Task: estimate the PBEsol result for Ti₂PtAl₃ (Cmmm) (+3% [100]/[010] shear strain).
Answer: density of electronic states g(E) within roughly 0.2 eV on either side of the Fermi level 0.691 states/eV per atom, strain energy E_s 4.298 meV atom⁻¹ and shearing stress 3.023 GPa

Q: What does PBEsol give for Sr₃PtAl₂InSn₂ (Amm2)?
A: The density of electronic states g(E) within roughly 0.2 eV on either side of the Fermi level is 0.410 states/eV per atom.

Q: What does HSE06 give for Pd₂Si (P6̄2m)?
A: The density of electronic states g(E) within roughly 0.2 eV on either side of the Fermi level is 0.163 states/eV per atom.

Q: What does TPSS give for rock-salt ZnS (Fm-3m)?
A: The density of electronic states g(E) within roughly 0.2 eV on either side of the Fermi level is 0.136 states/eV per atom.

Q: What does r2SCAN give for Pd₄AuIn (C2/m) (+0.8% equibiaxial strain in (001))?
A: The density of electronic states g(E) within roughly 0.2 eV on either side of the Fermi level is 0.427 states/eV per atom, the strain energy E_s is 0.992 meV atom⁻¹ and the mean biaxial stress (tension positive) is 1.300 GPa.

Task: estimate the LDA result for Pt₅CuP (P4/mmm) (with the lattice vectors of Pt₅AgP).
Answer: density of electronic states g(E) within roughly 0.2 eV on either side of the Fermi level 0.787 states/eV per atom

Task: estimate the HSE06 result for Au₂Ag₃NiIn₂ (Amm2).
Answer: density of electronic states g(E) within roughly 0.2 eV on either side of the Fermi level 0.295 states/eV per atom

Q: What does rSCAN give for YAl₂ (Fd3̄m) (remark: doubtful)?
A: The density of electronic states g(E) within roughly 0.2 eV on either side of the Fermi level is 0.575 states/eV per atom.

Q: What does PBEsol give for Fe₄Mn₃Ni (Pmmm)?
A: The density of electronic states g(E) within roughly 0.2 eV on either side of the Fermi level is 1.479 states/eV per atom, the spin polarization near E_F is 6.39 %, the maximum local spin moment is 2.108 μ_B, the spin-orbit-induced magnetic anisotropy energy (positive for an easy axis) is -0.014 meV atom⁻¹, the K_u is -0.204 MJ/m³ and the orbital magnetic moment of the most magnetic element is 0.040 μ_B.

Task: estimate the TPSS result for ZrSeTe (C2/m) (+1.6% [010] uniaxial strain).
Answer: density of electronic states g(E) within roughly 0.2 eV on either side of the Fermi level 0.107 states/eV per atom

Task: estimate the HSE06 result for Mn₅CoNi (R3m) (-1% equibiaxial strain in (0001)).
Answer: density of electronic states g(E) within roughly 0.2 eV on either side of the Fermi level 0.788 states/eV per atom, strain energy E_s 4.097 meV atom⁻¹ and mean biaxial stress (tension positive) -6.519 GPa

Task: estimate the AM05 result for In3B2SbAs4 (Imm2) (-3.6% uniaxial strain along [100]).
Answer: density of electronic states g(E) within roughly 0.2 eV on either side of the Fermi level 0.131 states/eV per atom

Q: What does PBEsol give for Sc2AlB2N5 (R3m) (at 1.5 GPa)?
A: The density of electronic states g(E) within roughly 0.2 eV on either side of the Fermi level is 0.410 states/eV per atom.

Q: What does r2SCAN+rVV10+SOC give for LuGaSn₂ (P4/nmm)?
A: The density of electronic states g(E) within roughly 0.2 eV on either side of the Fermi level is 0.360 states/eV per atom.

Task: estimate the optPBE-vdW result for Ga₄NP₂Sb (Pm).
Answer: density of electronic states g(E) within roughly 0.2 eV on either side of the Fermi level 0.156 states/eV per atom

Q: What does WC give for Ca₂HfFeO₆ (Fm3̄m)?
A: The density of electronic states g(E) within roughly 0.2 eV on either side of the Fermi level is 0.344 states/eV per atom, the spin polarization near E_F is -100 % and the maximum local spin moment is 1.655 μ_B.

Task: estimate the LDA result for L10 AuCu (P4/mmm) (-4.5% biaxial strain in the (100) plane, other dimensions held).
Answer: density of electronic states g(E) within roughly 0.2 eV on either side of the Fermi level 0.277 states/eV per atom and Fermi-surface average of v_F 11.29 10⁵ m/s

Task: estimate the r2SCAN+rVV10 result for Heusler FeCo₂Ga.
Answer: density of electronic states g(E) within roughly 0.2 eV on either side of the Fermi level 0.385 states/eV per atom, Fermi-surface average of v_F 5.007 10⁵ m/s, spin polarization near E_F -4.10 % and maximum local spin moment 2.914 μ_B

Task: estimate the r2SCAN result for CoPtNiSi3 (Pmm2) (-3.6% uniaxial strain along [100], other dimensions held).
Answer: density of electronic states g(E) within roughly 0.2 eV on either side of the Fermi level 0.503 states/eV per atom, strain energy E_s 12.10 meV atom⁻¹ and longitudinal stress in uniaxial tension (+) or compression (−) -7.975 GPa

Task: estimate the PBEsol result for ZrTi₂PdSi₄ (Pm) (+2.4% equibiaxial strain in (010)).
Answer: density of electronic states g(E) within roughly 0.2 eV on either side of the Fermi level 0.464 states/eV per atom, strain energy E_s 11.02 meV atom⁻¹ and mean biaxial stress (tension positive) 4.744 GPa

Task: estimate the SCAN result for SnSiAs2 (I-42d).
Answer: density of electronic states g(E) within roughly 0.2 eV on either side of the Fermi level 0.113 states/eV per atom

Q: What does SCAN give for CoPt (P3̄m1)?
A: The density of electronic states g(E) within roughly 0.2 eV on either side of the Fermi level is 0.714 states/eV per atom, the Fermi-surface average of v_F is 4.577 10⁵ m/s, the spin polarization near E_F is -50.65 % and the maximum local spin moment is 2.080 μ_B.
Experiment gives CoPt (CuAuI type, P4/mmm) an ordered moment of 1.6 μB (for Co, atomically ordered).

Task: estimate the MS-PBEl result for Cs2TaCl6 (P-3m1) (on the lattice of Cs2TaBr6).
Answer: density of electronic states g(E) within roughly 0.2 eV on either side of the Fermi level 1.615 states/eV per atom

Task: estimate the PBEsol result for CaAl2 (R-3m) (on the lattice of CaSn2).
Answer: density of electronic states g(E) within roughly 0.2 eV on either side of the Fermi level 1.039 states/eV per atom and Fermi-surface average of v_F 4.092 10⁵ m/s